First-principles data

ordered Mg0.125Zn0.875O in C2/m, neutral O_i defect, relative to the pure elements, supercell of 48 atoms
functional: PBEsol
formation energy: 1.7 eV

Sc4Pd2CuIn in R-3m, neutral Sc_Cu defect, relative to the pure elements, supercell of 32 atoms
functional: PBEsol
formation energy: 1.6 eV

barium gallate (BaGa2O4) in Ama2, neutral V_Ga defect, relative to the pure elements, supercell of 42 atoms
functional: PET-OMat-S (machine-learned potential)
formation energy: 7.6 eV

FrAg2CuSe2 in C2/m, neutral V_Ag defect, relative to the pure elements, supercell of 24 atoms
functional: r2SCAN
formation energy: 1.2 eV

Cs4Ag2PBi in Amm2, neutral Ag_Bi defect, relative to the pure elements, supercell of 32 atoms
functional: PET-MAD-S 1.6 (machine-learned potential)
formation energy: 2.5 eV

TiRh6Al5 in Cmmm, neutral Al vacancy (site 3 of 3), 36-atom cell, from the pure elements
functional: HSE06
remark: doubtful: it includes the strain energy of another functional's geometry
formation energy: 2.1 eV

BaPbTi2O6 in Amm2, neutral V_O defect (site 2 of 4), relative to the pure elements, supercell of 30 atoms
functional: PBEsol
formation energy: 5.0 eV

pyrite-type palladium pernitride, neutral V_N defect, supercell of 48 atoms, under palladium-rich conditions
functional: HSE06
remark: doubtful: it includes the strain energy of another functional's geometry
formation energy: 3.2 eV